Hf1 Mn2 P2, slab cut parallel to the (100) plane, ~8 Å thick, indexed on the ordered crystal's axes, outermost Mn replaced by Fe; r2SCAN (remark: doubtful); magnetization M: 0.21 μ_B/atom
Ag7 Au2 (space group P-31m, No. 162); HSE06; V/N: 17.6 Å3/atom
Ge2 La1 Ni1 Ru1 (space group I-4m2, No. 119); SevenNet-l3i5 (machine-learned potential) (remark: without LO-TO splitting); highest Γ-point phonon frequency: 256 cm^-1
Ag4PtCu3 (space group C2/m); BEEF-vdW; V/N: 16.0 Å3/atom
ordered InAs0.4Sb0.6 (11-20) surface (space group R-3m, No. 166), 6.1 Å thin film; PBEsol; workfunction: 4.24 eV
Al1 C1 Mn1 Sc2 (space group C2/m, No. 12); PBEsol; V/N: 14.9 Å3/atom
ordered YOBr0.5I0.5 (space group P4mm, No. 99), Te-on-Br substitution (Te(Br)), 1 in every 4 substituted; rVV10; energy of substitution: 2.96 eV
Fe1 Ga3 (space group P4_2/mnm, No. 136), Ta-on-Fe substitution (Ta(Fe)), 1 in every 8 substituted; PBEsol; energy of substitution: 2.27 eV
ordered Cs0.25Rb0.75ScS2 (space group R3m, No. 160); r2SCAN; CsScS2–RbScS2 mixing energy (R3m endmembers as reference): 4.207 meV per atom
ZrPt2Se4Te2 (space group Cm), sheet, 2 layers; r2SCAN+D3(BJ); density of states within about 0.2 eV of the Fermi energy: 0.141 states/eV per atom
Ag1 As5 Ba8 (space group I-4, No. 82), Ge-on-As substitution (Ge(As)) (site 1 of 2), 5% Ge doping; PBEsol (remark: doubtful: differences from other cells or methods may come from unequal k-meshes, smearings or other settings); highest spin moment of any atom: 0.447 μB
Ba2Sr8Mg (space group P4/mmm), neutral Sr vacancy (site 2 of 3), 33-atom cell; r2SCAN+SOC; density of states within about 0.4 eV of the Fermi energy: 1.436 states/eV per atom